Computed values

a Si dangling bond (backed by two Si and one O) near the interface of SiO2 on Si(001) (model 3), 0.7 Å into the Si from interface 2, total charge 0, reaction: Si• + H2 → Si-H + H | HSE06 (remark: one path at one site in one model; the released atom ends up bonded, not free; this method missed its lab check) | forward energy barrier 0.47 eV | activation energy of the reverse reaction 0.49 eV | reaction energy, ΔE -0.01 eV
C DB (C3≡C•, central C on a top-layer Si site) near the SiO₂/4H-SiC interface (polar faces, model 4), 0.9 Å into the 4H-SiC from interface 1, the Si face, (0001), of 4H-SiC against SiO2, total charge 0, reaction: C-H + H2O → C-OH + H2 | r²SCAN (remark: one path at one site in one model; not checked against measurements) | forward energy barrier 4.67 eV